First-principles data

MgAl2Te4 in No. 166 was studied in BEEF-vdW, where its conduction-band effective mass equals 0.16 m_e. RbHgGaF6 in No. 149 was studied in HSE06, where its cell volume per atom equals 18.6 A^3/atom. Within r2SCAN, InSb-I (+3% biaxial strain in the (001) plane, other dimensions held) is found to have an average distance from each atom to its closest neighbor of 2.897 angstrom, a shortest In–neighbor distance in the first coordination shell of 2.897 angstrom and a distance from In to its farthest first-shell neighbor of 2.897 angstrom. Within LDA, Pb7Si3C4 in R3m is found to have an electronic density of states near the Fermi level (within about 0.4 eV) of 0.350 states/eV per atom. Within rev-vdW-DF2, YRhTe in No. 216 (remark: doubtful: the gap is so narrow that the bands may be crossed or inverted) is found to have a computed electronic band gap of 0.10 eV. FeCoPt2Ni4 in No. 21 was studied in PET-OMat-S (machine-learned potential), where its ΔH_f equals -0.12 eV per atom. Ca3MnC4 in C2/m was studied in MACE-MPA-0 (machine-learned potential) (remark: without LO-TO splitting), where its highest phonon wavenumber at q = 0 (without LO–TO splitting) equals 1506 cm⁻¹. RhCu7 in No. 225 was studied in HSE06, where its cell volume per atom equals 12.2 A^3/atom. CdInAlSe3Te in P1 (+2.4% uniaxial strain along [100]) was studied in PET-OMat-S (machine-learned potential), where its cell volume per atom equals 30.4 A^3/atom. CdAgCu in I4mm was studied in r2SCAN, where its basal-plane resistivity due to electron-phonon scattering at room temperature equals 4.365 μΩ-cm, its phonon-induced electrical resistivity in the c direction at room temperature equals 5.546 μΩ-cm, its λ_e-ph equals 0.311 and its electron mean free path (EMFP) at room temperature equals 18.53 nm. LuTaO4 in C2/m was studied in r2SCAN+D3(BJ)-ATM, where its computed electronic band gap equals 4.32 eV. AgScIrPt in F-43m was studied in PET-MAD-S 1.6 (machine-learned potential), where its ΔH_f equals -0.50 eV per atom. Zr2Si2SeS in No. 99 was studied in PBEsol, where its Debye temperature from elastic constants equals 473.8 K. Cs2Li4AsSb in No. 25 was studied in HSE06, where its computed electronic band gap equals 1.25 eV. Within r2SCAN, Cs4Au2SbP in Amm2 is found to have a min. optical phonon freq. at Γ (imag. as negative) of 26.93 cm⁻¹, an average electronic part of the relative permittivity of 6.271 and a directionally averaged long-wavelength refractive index of 2.504. Within HSE06+D3(BJ), PS2 in No. 12 (remark: without LO-TO splitting) is found to have a highest phonon wavenumber at q = 0 (without LO–TO splitting) of 549 cm⁻¹. Within PBEsol, LuWO4 in P2/c (+2.4% biaxial strain in the (010) plane) is found to have a computed electronic band gap of 0.00 eV. RbNa2As in No. 225 was studied in SevenNet-l3i5 (machine-learned potential) (remark: without LO-TO splitting), where its highest phonon wavenumber at q = 0 (without LO–TO splitting) equals 136 cm⁻¹. tetragonal rutile SnO2 was studied in HISS, where its computed E_g^dir equals 4.389 eV. Experiment gives it a band gap of 3.6 eV (tetragonal). YLuGa2Te6 in No. 8 was studied in HSE06+D3(BJ), where its ΔH_f equals -0.96 eV per atom. Within r2SCAN, Cs3AuO in No. 194 is found to have a ΔH_f of -0.86 eV per atom. InAl3P2Sb2 in Cm (on the lattice of GaAl3P2Sb2) was studied in HSE06, where its computed electronic band gap equals 1.46 eV. FeRuRhGe in No. 216 was studied in HSE06 (remark: without LO-TO splitting), where its highest phonon wavenumber at q = 0 (without LO–TO splitting) equals 241 cm⁻¹. Within HSE06, B1 CrC (-0.8% biaxial strain in the (110) plane) is found to have a min. optical phonon freq. at Γ (imag. as negative) of 394.2 cm⁻¹. Within r2SCAN, Ba2Mg2SeS3 in No. 25 (-1% uniaxial strain along [001]) is found to have a distance from Mg to its farthest first-shell neighbor of 2.575 angstrom and a strain averaged over the two transverse directions of 0.248 %. Within r2SCAN+D3(BJ)-ATM, Al2Ga2GeO8 in No. 12 is found to have a directionally averaged hole effective mass (harmonic mean) of 3.683 m_e. LaMn2GeSi in No. 107 was studied in LDA, where its magnetic moment equals 0.65 Bohr magnetons per atom. YIr2Sn in I4/mmm was studied in PBEsol, where its computed electronic band gap equals 0.00 eV. Within HSE03, L11 PtPd in R-3m is found to have an electronic density of states near the Fermi level (within about 0.2 eV) of 1.253 states/eV per atom and a mean carrier speed at the Fermi energy of 4.764 10⁵ m/s. Within r2SCAN+D3(BJ), MoSbBi in No. 139 (remark: without LO-TO splitting) is found to have a highest phonon wavenumber at q = 0 (without LO–TO splitting) of 251 cm⁻¹. CoPd5 in No. 189 (+0.75% biaxial strain in the (10-10) plane) was studied in HSE06 (remark: doubtful: the cells may be in different spin or electronic states, so their differences needn't come from the stated change), where its cell volume per atom equals 14.9 A^3/atom. ScAl5N6 in No. 115 (-0.8% biaxial strain in the (110) plane) was studied in evGW@r2SCAN (remark: doubtful: the result may have an error that comes from the set-up or the analysis), where its computed electronic band gap equals 4.48 eV.